P$_2$PtTi$_3$ (space group Pmma, No. 51) by r2SCAN+rVV10 → maximum atomic magnetic moment μ$_{max}$ 0.56 Bohr magnetons, net magnetization 0.00 T, absolute value of the spin polarization at E$_F$ 0.00 %, ferromagnetic stabilization energy relative to the lowest competing magnetic order -13 meV per magnetic atom
K$_2$MnO$_7$V$_2$ (space group P$\bar{4}$2$_1$m, No. 113) by r2SCAN+U → maximum atomic magnetic moment μ$_{max}$ 4.01 Bohr magnetons, net magnetization 0.00 T, ferromagnetic stabilization energy relative to the lowest competing magnetic order -1 meV per magnetic atom